DFT results

compound	symmetry	system	functional	result
Mn7FeNi8	Fmmm	-0.5% uniaxial strain along [100]	DFT (PBE)	distance from nickel to the furthest atom in its first coordination sphere 3.103 angstrom; ⟨ε⊥⟩ 0.203 %
FePtPdNi	Pmm2	+2.4% biaxial strain in the (001) plane	DFT (PBE)	distance from nickel to the furthest atom in its first coordination sphere 2.740 angstrom; lattice strain perpendicular to the (001) planes -2.914 %
Ni₃CoSi₈	Cmmm	-	DFT (PBEsol)	distance from nickel to the furthest atom in its first coordination sphere 2.338 angstrom
NiCo₃Si₈	Cmmm	at 8 GPa	DFT (PBE)	distance from nickel to the furthest atom in its first coordination sphere 2.319 angstrom; volumetric change -4.083 %
NiPt₃Si₄	Pm	-1.5% biaxial strain in the (001) plane	DFT (PBE)	distance from nickel to the furthest atom in its first coordination sphere 2.892 angstrom; lattice strain perpendicular to the (001) planes 1.580 %
AgNiY₂Mg	Cmmm	+4.5% biaxial strain in the (100) plane	DFT (PBEsol)	distance from nickel to the furthest atom in its first coordination sphere 3.205 angstrom; lattice strain perpendicular to the (100) planes -3.807 %
AlCu₂Ni	P2/m	-1% biaxial strain in the (001) plane	DFT (PBE)	distance from nickel to the furthest atom in its first coordination sphere 2.702 angstrom
nickel monosilicide (NiSi)	Pmmn	+1.2% biaxial strain in the (001) plane	DFT (PBE)	distance from nickel to the furthest atom in its first coordination sphere 2.697 angstrom; lattice strain perpendicular to the (001) planes -0.614 %